DFT results

Sr3Ca3SnS8 in R-3m | r²SCAN+rVV10 | elastic constant (C11): 92.4 GPa | elastic constant (C12): 28.2 GPa | elastic constant (C13): 33.8 GPa | elastic constant (C33): 92.6 GPa | elastic constant (C44): 39.5 GPa | elastic constant (C14): -9.1 GPa
Y6ZnSn2 in P-62m | DFT-r2SCAN | net moment: 0.49 μB/atom
orthorhombic Nb₅Pt₃ in Cmmm | DFT-r2SCAN | energy of formation: -0.51 eV/atom
orthorhombic Sr₃Fe₂O₅ in Cmmm | r²SCAN+U shifted to the HSE06 gap | computed onset above band gap: 0.20 eV | onset of direct absorption at 10 per μm: 3.56 eV | direct absorption at 589 nm: 0.00 per μm | efficiency of an ideal solar cell 0.5 μm thick by direct absorption: 12.9 %
monoclinic V₂MoS₆ in C2/m | DFT-HSE06 | computed band gap: 0.00 eV
tetragonal Hf₄RuZn₃ in P4/mmm | DFT-r2SCAN | states at the Fermi level: 0.27 per eV per atom
tetragonal Sr₂ScMg₃Sn₄ in P-4m2 | DFT-r2SCAN | quadrupole coupling size (Sc): 0.368 MHz | highest NQR line (Sc): 0.079 MHz
orthorhombic MnFe₄Si₃ in Amm2 | DFT-r2SCAN | volume: 11.6 Å³/atom
orthorhombic Zr₃FeGe₂ in Pnma | DFT-r2SCAN | electrons per atom (filled shells, Zr 4d): 3.1 | band centre from the Fermi level (filled shells, Zr 4d): -1.95 eV | electrons per atom (filled shells, Fe 3d): 6.8 | band centre from the Fermi level (filled shells, Fe 3d): -2.25 eV | electrons per atom (filled shells, Ge 4s): 1.3 | band centre from the Fermi level (filled shells, Ge 4s): -9.11 eV
orthorhombic Sr₃O₂(AsO₄) in Cmc2₁ | DFT-r2SCAN | bulk over shear modulus: 2.23 | longitudinal sound speed: 4.79 km/s | transverse sound speed: 2.54 km/s | mean sound speed: 2.84 km/s | Debye temperature: 331 K | minimum lattice thermal conductivity: 0.84 W/(m K)
triclinic BiCu₂VO₆ in P-1 | r²SCAN+U | electrons per atom (filled shells, V 3d): 2.9 | band centre from the valence band top (filled shells, V 3d): -3.45 eV | electrons per atom (filled shells, O 2p): 5.0 | band centre from the valence band top (filled shells, O 2p): -2.81 eV
tetragonal ordered AlSb₀.₅P₀.₅ in I-42d | r²SCAN+rVV10 | energy above hull: 36 meV/atom | cohesive energy: 3.90 eV/atom | density: 3.52 g/cm³ | formation energy with spin-orbit coupling: -0.446 eV/atom
tetragonal Sr₂CuFeO₃S in P4/nmm | DFT-r2SCAN | field gradient Vzz (S): 1.34 ×10²¹ V/m² | field gradient's asymmetry (S): 0.00 | quadrupole coupling size (S): 2.25 MHz | highest NQR line (S): 1.12 MHz
monoclinic Mg₂AuGa in P2₁/m | DFT-r2SCAN | permittivity at 633 nm (ε1): -8.2 | permittivity at 633 nm (ε2): 18
monoclinic Fe₂VSe₄ in C2/m | DFT-r2SCAN | resistivity times mean free path along worst axis: 383 ×10⁻¹⁶ Ω m²
Pd8GeAs2 in C2/m | DFT-r2SCAN | interband ε2 (3 eV): 11 | interband ε2 (5 eV): 7.0
tetragonal Hf₂FeGa in P4/mmm | DFT-r2SCAN | shear modulus: 57.0 GPa | Young's modulus: 150 GPa | Poisson ratio: 0.31 | density: 11.7 g/cm³ | hydrostatic bulk modulus: 134 GPa | universal anisotropy index: 0.05
tetragonal Mn₂AgZn₉ in P4/mmm | DFT-r2SCAN | states at the Fermi level per eV per atom of its element (Mn 3d): 0.60 | states at the Fermi level per eV per atom of its element (Ag 4d): 0.031 | states at the Fermi level per eV per atom of its element (Zn 3d): 0.006
orthorhombic Ta₂Mn in Cmcm | DFT-r2SCAN | unscreened plasma energy of free electrons: 4.90 eV | least unscreened plasma energy over polarisations: 3.60 eV | lowest plasmon: 22.03 eV | sunlight absorbed by an opaque piece: 39 % | daylight through a 10 nm film: 13 % | width of hyperbolic range: 0.00 eV
monoclinic CaMg₉Zn₃ in C2/m | DFT-r2SCAN | nearest neighbours (Mg–Zn): 2.78 Å | nearest neighbours (Zn–Zn): 2.78 Å | nearest neighbours (Ca–Mg): 3.47 Å
SrCoOSe in P63mc | DFT-r2SCAN | quadrupole coupling size (Co): 32.4 MHz | highest NQR line (Co): 6.89 MHz | field gradient Vzz (O): 3.68 ×10²¹ V/m² | field gradient's asymmetry (O): 0.06 | quadrupole coupling size (O): 2.28 MHz | highest NQR line (O): 0.682 MHz
rhombohedral Rb₄ZnF₆ in R-3c | DFT-r2SCAN | distance to the next valence band: 0.00 eV
rhombohedral NaAgMn₂Br₆ in R3 | r²SCAN+U+rVV10 shifted to the HSE06 gap | refractive index at long wavelengths: 1.95 | electronic permittivity: 3.80 | refractive index at 589 nm: 2.00 | birefringence at long wavelengths: 0.014 | birefringence at 589 nm: 0.015 | Abbe number: 26
tetragonal La₂NiCu₃Ge₄ in P-4m2 | DFT-r2SCAN | plasma frequency: 4.24 eV | rms Fermi velocity: 5.12 ×10⁵ m/s | resistivity times mean free path: 14.9 ×10⁻¹⁶ Ω m² | lowest plasma frequency: 3.32 eV | highest plasma frequency: 4.63 eV | resistivity times mean free path along best axis: 12.7 ×10⁻¹⁶ Ω m²
monoclinic LaMgMnSnO₆ in Pc | r²SCAN+U | electrons per atom (filled shells, La 5d): 1.2 | band centre from the valence band top (filled shells, La 5d): -3.25 eV | electrons per atom (filled shells, La 4f): 0.2 | band centre from the valence band top (filled shells, La 4f): -2.27 eV | electrons per atom (filled shells, Mn 3d): 4.9 | band centre from the valence band top (filled shells, Mn 3d): -3.45 eV
triclinic C₃₀H₃₂N₄O₂S₂ in P-1 | r²SCAN+rVV10 | computed band gap: 2.36 eV
Mg2Pt3CuSi4 in P-4m2 | DFT-r2SCAN | states at Fermi level with spin-orbit coupling: 0.41 per eV per atom | cohesive energy with spin-orbit coupling: 4.66 eV/atom
monoclinic Ca₂PbFeCl₈ in P2/m | r²SCAN+U+rVV10 | electrons per atom (filled shells, Pb 6s): 2.0 | band centre from the valence band top (filled shells, Pb 6s): -6.19 eV | electrons per atom (filled shells, Pb 6p): 1.2 | electrons per atom (filled shells, Fe 3d): 6.2 | band centre from the valence band top (filled shells, Fe 3d): -3.48 eV | electrons per atom (filled shells, Cl 3p): 5.7
Sc2PS in R-3m | DFT-r2SCAN | width of hyperbolic range: 0.00 eV | mean interband ε2 from 800 to 2500 nm: 2.8
La2Au2Ge3 in Cmcm | DFT-r2SCAN | states at the Fermi level: 0.25 per eV per atom
cubic Ca₃Ti₂Si₃O₁₂ in Ia-3d | DFT-HSE06 | computed least direct gap: 3.12 eV
triclinic Tl₂HAsO₄ in P1 | DFT-HSE06 | computed band gap: 3.53 eV